titanium (Ti) (P6₃/mmc, no. 194), F on an interstitial site at the deformation-type I2 stacking fault on (0001) by PBEsol on r²SCAN geometries (remark: not checked against measurements; the reference site may not be converged) → E_seg at the most favorable fault site, negative for attraction to the fault -0.212 eV
CH2OH adsorbed on Ru(0001) precovered with 2.0 CH2CHCHCH2 per nm², 1.02 nm² cell by rev-vdW-DF2 → closest C(ads)–Ru(surf) contact 2.13 Å, closest H(ads)–Ru(surf) contact 1.99 Å, closest O(ads)–Ru(surf) contact 2.30 Å, d_max(C-H) within the adsorbate 1.15 Å, C–O bond length in the adsorbate 1.48 Å, O–H bond length in the adsorbate 0.98 Å
surface step H₂O* + Cl* → HCl* + OH* on an Mo(321) slab carrying 7.2 preadsorbed Cl atoms per nm², 1.11 nm² cell by harmonic transition-state theory on r²SCAN+rVV10//rev-vdW-DF2 (remark: the same calculation in rev-vdW-DF2 missed its lab check on clean surfaces' barriers) → log10 of the forward rate constant in site⁻¹ s⁻¹ at 200 °C and unit coverages 3.8, log10 of the forward rate constant in site⁻¹ s⁻¹ at 300 °C and unit coverages 5.3, log10 of the forward rate constant in site⁻¹ s⁻¹ at 400 °C and unit coverages 6.4, lg(k_rev/s⁻¹) at 300 °C, site-normalised, unit coverages 10.7
reaction Rh(C2H4)2(acac)* → Rh(CH3C(O)CHC(CH2)O)(C2H4)2* + H* on Rh(111) precovered with 7.6 CO per nm², 1.57 nm² cell, acac: acetylacetonate by harmonic transition-state theory on optB88-vdW//rev-vdW-DF2 (remark: the same calculation in rev-vdW-DF2 missed its lab check on clean surfaces' barriers; any barrier to entering the layer is left out; may be too fast, as any rise to the separated fragments isn't counted) → log10 of the probability of reaction per impinging gas molecule at 300 °C, provided the layer does not block it 0.0
otherwise H-covered InN(0001), reaction H2(g) + Cl* → H* + HCl(g) (exchange with a surface group; the molecule's H atom bonds to the surface group's Cl atom, and the rest of the molecule stays on the surface) at a surface In atom, H on three top atoms in four, a neighbouring In bears H, 1.30 nm² cell by RPBE//r²SCAN+rVV10 (remark: not checked against measurements) → binding energy before reaction (negative if bound) 0.00 eV, energy of the separated products relative to the separated reactants 1.12 eV
step CH₃CH(CH₃)OH* → CH₃CH(CH₃)O* + H* on hfac-precovered Ir(111) (1.9 hfac/nm²), 1.61 nm² cell, hfac: hexafluoroacetylacetonate by harmonic transition-state theory on RPBE//rev-vdW-DF2 (remark: may be too fast, as any rise to the separated fragments isn't counted; the reactant is unbound in this method, so this means little) → lg(k_fwd/s⁻¹) at 200 °C 9.2, lg(k_fwd/s⁻¹) at 300 °C 10.0, lg(k_fwd/s⁻¹) at 400 °C 10.5
C (Fd-3m), Be on C's site next to Sn on C's site, charge -1, spin 1/2, about C3v symmetry, nucleus: Sn with 6 C at 1.93 to 2.46 Å and 1 Be at 1.96 Å, part of the defect, 1.96 Å from the atom with the most spin by DD-PBE0 on HSE06 geometries (remark: the isotropic part lacks core polarization) → isotropic ¹¹⁹Sn hyperfine coupling constant A_iso -6325 MHz, A_dip(¹¹⁹Sn) (A∥ = A_iso + 2A_dip) -362 MHz
amorphous Si3N4 with 4.3 NH2 and 4.3 NH per nm², etch step (*N)2(*NH)Si(NH2) + HCl(g) → (*N)2(*NH)SiCl + NH3(g) (HCl replacing NH2), at the Si that starts bonded to N at 1.71, N at 1.71, N at 1.81 and N at 1.85 Å, whose 1.71 Å bond breaks, 1.16 nm² cell by rev-vdW-DF2//r²SCAN+rVV10 (remark: r2SCAN+rVV10 missed its lab check on barriers; a higher saddle may lie on the way; its edge-sharing tetrahedra may be unusually reactive; one patch of a glass that a learned potential made; one site of one small amorphous model; the saddle covers only a later part of the step; the surface is metastable, as it has a lower form) → TS energy relative to isolated reactants 0.39 eV
amorphous In-Ga-Zn oxide (In:Ga:Zn = 3:2:1), In atom (bonded to 6 O at 2.11 to 2.52 Å), defect-free, quenched sample 3 by LAK on r²SCAN geometries (remark: such values missed their lab check, which had only other elements; a learned potential made the glass) → ¹¹⁵In quadrupolar coupling constant C_Q 194 MHz
amorphous In-Ga oxide (In:Ga = 1:1), In atom (bonded to 5 O; 3.90 Å from the defect) at an O vacancy with one H 2.6 Å away (charge -1; as H on metal; the missing O was bonded to 2 In and 1 Ga; the metals nearest to the vacant site are Ga at 1.6 Å, In at 1.9 Å, In at 2.0 Å, Ga at 3.6 Å and In at 3.7 Å) by r2SCAN meta-GGA (remark: not checked against measurements; a learned potential made the glass; metals trap two of the electrons, and in HSE06 such forms are almost never as stable as charge +1; without the cell's charged background, about 0.2 eV higher per unit of positive charge; with the core hole its sign may differ) → In 1s binding energy shift without final-state effects, relative to the In average in the defect-free film 0.11 eV, ΔEB(In 1s, initial state) with respect to the same site in the defect-free cell -0.05 eV
cubic Y2O3 (Ia-3), Zr on Y's site, on the Y site with 6 O neighbours at a mean 2.28 Å, net spin 0 μB at charge +1 and 1 μB at charge 0, in a metastable form at charge +1 by HSE06 hybrid DFT (remark: the host also self-traps holes; such energies were too low in their lab check) → vertical emission energy for radiative capture of a hole by the defect in charge state 0 3.82 eV
O diffusion along the coincidence interface of Mo(110) with Si-terminated 3C-SiC(111), matched at 6:5 surface cells, rotated by 19.5°, SiC strained by 2.3% and 0.2% by r2SCAN meta-GGA (remark: this method missed its lab check; an idealized interface; the path in the bulk is nearly flat, and its top is unsure) → minimum activation energy over directions, referenced to bulk diffusion 1.66 eV, activation energy in the easiest direction minus the bulk value, plus the segregation energy -0.75 eV
amorphous In-Ga-Zn oxide (In:Ga:Zn = 2:1:2), O atom (bonded to 1 In, 1 Ga and 2 Zn; 3.90 Å from the defect) at interstitial H (charge +1; as a hydroxyl; nearest metals Zn at 2.5 Å, Zn at 2.5 Å, Ga at 2.5 Å, In at 2.7 Å and In at 3.2 Å) by LAK on r²SCAN geometries (remark: such values missed their lab check; a learned potential made the glass) → NQCC C_Q for ¹⁷O 2.20 MHz
Ga-Zn-O in the amorphous phase (Ga:Zn at. ratio 1:5), O atom (bonded to 5 Zn; 3.33 Å from the defect) at interstitial H (charge +1; as a hydroxyl; nearest metals Zn at 2.4 Å, Zn at 2.5 Å, Zn at 2.5 Å, Zn at 2.6 Å and Zn at 2.6 Å) by LAK on r²SCAN geometries (remark: such values missed their lab check; a learned potential made the glass) → NQCC C_Q for ¹⁷O 3.35 MHz
unsupported slab model of β-Ga₂O₃(001) built from 5 cation layers of the C2/m crystal, indexed on a 12.2 × 3.0 × 5.8 Å cell, bare by r²SCAN+rVV10 (remark: not checked against measurements) → mean d(M–O_4c) on the higher-E_vac face 2.06 Å, ⟨q_Bader⟩ of O bound to 4 cations at the higher-E_vac surface -1.30 e
bare anatase TiO2(101), O atom (bonded to C and Si, and to Ti of the surface) of intact adsorbed SiMe3(OMe), coverage 0.86 per nm² by HSE06 ΔSCF on r²SCAN+rVV10 geometries (remark: its lab check passed, but had no case like this) → O 1s core ionization energy (relative to the vacuum level of the surface with no adsorbate, calibrated using one experimental peak) 538.16 eV, O 1s BE shift from the substrate signal 2.52 eV
zinc oxide (ZnO), (Cu_Zn–Na_Zn) defect complex, charge -1, spin 1/2, about Cs symmetry, nucleus: O with 1 Cu at 1.86 Å, 2 Zn at 1.92 Å and 1 Na at 2.22 Å, 1.86 Å from the atom with the most spin by PBEsol on HSE06 geometries → Fermi contact hyperfine coupling a_iso of ¹⁷O -19.7 MHz, A_dip(¹⁷O) (A∥ = A_iso + 2A_dip) -24.9 MHz, ¹⁷O quadrupole coupling constant 3.87 MHz, net spin within the atom's Voronoi cell 0.158 electrons
C dangling bond (backed by three C) with added H near the interface of SiO2 on diamond(111), 0.9 Å into the diamond from interface 1 by HISS (remark: one site in one model; a lower structure may be missing; not checked against measurements) → passivation reaction energy (negative if exothermic) exchanging atoms with H2 molecules (Fermi level at mid-gap of diamond) -2.29 eV
Ni₂Al₃ (P3̄m1, no. 164), freestanding nanowire (growth direction [0001], diameter 0.84 nm), 20 atoms per repeat, as Al12Ni8 by r2SCAN meta-GGA (remark: this method missed its lab check on elements' work functions) → Φ 4.54 eV
SiO₂ on (110)-oriented Si₀.₇₅Ge₀.₂₅ strained to match the silicon lattice, Si dangling bond (backed by two O and one Si) with added F (charge 0; 1.7 Å into the amorphous SiO2 from the interface; nearest its centre are F at 0.8 Å, Si at 0.8 Å and O at 2.0 Å) in a stack by PBEsol on HSE06 geometries (remark: atoms' shifts narrowly missed their lab check; one small model of the interface) → initial-state Si 2p BE shift due to the defect for the atom with the higher of 2 distinct values 3.5 Å from its center 0.07 eV, defect-induced initial-state ΔEB(O 1s) for one atom at a distance of 3.5 Å from the defect center 0.00 eV, defect-induced initial-state ΔEB(Si 2p) for one atom at a distance of 3.6 Å from the defect center 0.02 eV, defect-induced initial-state ΔEB(O 1s) for one atom at a distance of 3.6 Å from the defect center -0.11 eV, defect-induced initial-state ΔEB(Si 2p) for one atom at a distance of 3.7 Å from the defect center -0.07 eV, defect-induced initial-state ΔEB(O 1s) for one atom at a distance of 3.9 Å from the defect center -0.08 eV
germanium (Ge), (v_Ge–Fᵢ) defect complex, at the measured lattice, charge 0, spin 1/2, about Cs symmetry, nucleus: Ge with 3 Ge at 2.46 to 2.57 Å and 1 F at 2.82 Å, 3.75 Å from the atom with the most spin, mean of 2 alike by HSE06 hybrid DFT (remark: sensitive to the k-mesh; rough, as it's sensitive to the k-mesh; the isotropic part lacks core polarization) → isotropic ⁷³Ge hyperfine constant -20.5 MHz, anisotropic ⁷³Ge hyperfine coupling constant b (A∥ = a + 2b) 0.47 MHz
bare Pt(111) surface, ordered monolayer of the thiol C10H5F17S (R-SH → RS* + ½ H2, R = 1H,1H,2H,2H-perfluorodecyl), 3.75 molecules per nm², 1 per cell by r²SCAN+rVV10 on rev-vdW-DF2 geometries (remark: this kind of calculation missed its lab check; such changes were mostly too negative) → work function change upon coating -0.44 eV
activated complex in the gas-phase protolytic reaction between NbHF₄ and H₂ that yields NbH₂F₃ and HF, singlet path by ωB97X-D3(BJ) → d(H–F) of the forming bond 1.14 Å, Mayer bond order (MBO) of the H–F bond being formed 0.46
monoclinic zirconium dioxide (P2₁/c, no. 14), (Hf_Zr–Si_Zr) defect complex, charge 0 by r2SCAN meta-GGA (remark: such values missed their lab check) → defect-induced change in the 1s binding energy of one oxygen atom 0.8 Å from the center of the defect (initial-state model, relative to the perfect crystal) 0.52 eV, defect-induced change in the 1s binding energy of one oxygen atom 1.8 Å from the center of the defect (initial-state model, relative to the perfect crystal) -0.65 eV, defect-induced change in the 1s binding energy of one oxygen atom 2.5 Å from the center of the defect (initial-state model, relative to the perfect crystal) 0.43 eV, defect-induced change in the 1s binding energy of one oxygen atom 2.6 Å from the center of the defect (initial-state model, relative to the perfect crystal) -0.07 eV, defect-induced change in the 1s binding energy of one oxygen atom 2.7 Å from the center of the defect (initial-state model, relative to the perfect crystal) -0.01 eV, defect-induced change in the 1s binding energy of one oxygen atom 2.8 Å from the center of the defect (initial-state model, relative to the perfect crystal) 0.44 eV
monoclinic HfO2 (P21/c), Sr on Hf's site next to interstitial Li, charge -1, atom: O with 1 Li at 1.92 Å, 3 Hf at 2.15 to 2.24 Å and 1 Sr at 2.51 Å, 1.9 Å from the defect by PBEsol ΔSCF on r²SCAN geometries (remark: such values missed their lab check) → O 1s BE shift referenced to the same crystallographic site in the pristine host -0.47 eV, O 1s binding energy minus its site-averaged value in the defect-free lattice -0.23 eV
aqueous conversion of [Ce(C8H4O4)(H2O)8]⁺ (tricapped trigonal prismatic, doublet, ligand bound by 1 carboxyl O) to [Ce(C8H4O4)(H2O)7]⁺ (square antiprismatic, doublet, ligand bound by 1 carboxyl O), balanced by liquid water; ligand, in any protonation state: phthalate by ωB97M-V/SMD//B3LYP-D4 with no outer waters (remark: not checked against measurements) → Gibbs energy change under standard-state conditions at 25 °C -2.5 kJ mol⁻¹
reaction WOF₄ + CH₃C(O)OH → WO(CH₃C(O)O)F₃ + HF in the gas phase by collision-limit rate theory on CCSD(T)//ωB97X-D3(BJ) (remark: the same calculation in ωB97M-V missed its lab check on rates; no saddle was found, and the real rate may be far lower; a second search found a slower path, over a saddle) → log10 of an upper limit on the rate constant (cm³ molecule⁻¹ s⁻¹) at 100 °C in the high-pressure limit -9.8, log10 of an upper limit on the rate constant (cm³ molecule⁻¹ s⁻¹) at 200 °C in the high-pressure limit -9.9, log10 of an upper limit on the rate constant (cm³ molecule⁻¹ s⁻¹) at 300 °C in the high-pressure limit -9.9, log10 of an upper limit on the rate constant (cm³ molecule⁻¹ s⁻¹) at 400 °C in the high-pressure limit -10.0
the transition state of the gas-phase ligand exchange SiBr4 + Al(N(CH3)2)3 → SiBr3N(CH3)2 + Al(N(CH3)2)2Br, singlet path by ωB97X-D3(BJ) → modulus of the imaginary frequency ω‡ 98 cm-1, overall charge on the first reactant's atoms by Hirshfeld (stockholder) partitioning 0.19 e
tantalum disilicide (TaSi₂) (P6₂22, no. 180), vacancy-mediated rhenium diffusion, on Ta's site, paired with a vacancy of Ta by r2SCAN meta-GGA (remark: not checked against measurements) → solute–vacancy binding energy (positive = attractive) 0.37 eV
hydrogenated amorphous carbon (a-C:H) with 36% H (modelled as C96H54), reaction C=C + HBr → C(Br)-CH of one molecule with one C=C bond, at one 1.34 Å bond picked for a low transition state, with the attacked C bonded to 3 C, and the double bond's other C to 1 H and 2 C at angles of 119° and 126° to the bond by r²SCAN+rVV10 (remark: barely checked against measurements; the glass is a bond-switching model; probably about 0.2 eV too low, to judge by coupled cluster on molecules) → energy of the transition state with respect to the separated reactants (free molecule and glass) 0.43 eV
AlH(CH₃)₂Cl* → Al(CH₃)₂Cl* + H* on Al/Cu-terminated θ-CuAl₂(101) by harmonic transition-state theory on r²SCAN+rVV10//rev-vdW-DF2 (remark: the same calculation in rev-vdW-DF2 missed its lab check on barriers; a bond is so stretched that an adsorbate may be little more than its pieces; no saddle was found on the path) → lg(k_fwd/s⁻¹) at 200 °C 9.7, lg(k_fwd/s⁻¹) at 300 °C 10.3, lg(k_fwd/s⁻¹) at 400 °C 10.8
CH₃OH adsorbate on Al/Cu-terminated η2-CuAl(001) slab (axes b < c < a) by rev-vdW-DF2 → closest O(ads)–Al(surf) contact 1.99 Å, d_max(C-H) within the adsorbate 1.10 Å, C–O bond length in the adsorbate 1.46 Å, O–H bond length in the adsorbate 0.99 Å